Simulation summary

* RbLi11TaSb3S16 in P-1: r²SCAN+rVV10 compression modulus 27 GPa
* InSc2Au2AgO6 in C2/m: HSEsol computed Eg (direct) 3.30 eV, mass per unit volume 8.07 g/cm³, energy above the convex hull of competing phases 23 meV/atom
* Pt8Y in I4/mmm: r2SCAN shear modulus 76 GPa, E-modulus 205 GPa
* Sr10O25P6 in P-6: r2SCAN net spin moment 0.00 μB/atom
* (11-2)-oriented W6OsTiBa16O40 surface in P1: r2SCAN (remark: may be polar) γ_surf 0.59 J m⁻²
* (010)-oriented ordered InAs0.75P0.25 surface in Pmm2: r²SCAN+rVV10 electron affinity at the semilocal level 4.78 eV, VBM depth below vacuum (semi-local functional) 5.11 eV
* SiO5S in P212121: derived from a search for surface states (r²SCAN) bulk bandgap retention at the surface with a semilocal functional 78 %
* (131)-oriented Ca4Ga6O14 surface in Cmc21: r2SCAN (remark: may be polar) γ_surf 1.38 J m⁻²
* (001)-oriented beta-vanadium pentoxide surface: r²SCAN+D4 ionization potential (IP) 9.09 eV
* Y5Si3H in P63/mcm: r2SCAN area fraction of {0001} facets in the Wulff shape 2 %
* VW11O33 in P1: r2SCAN volume per atom 13.6 Å³/atom
* MnFe7Co3Al in Pmm2: r2SCAN net spin moment 0.00 μB/atom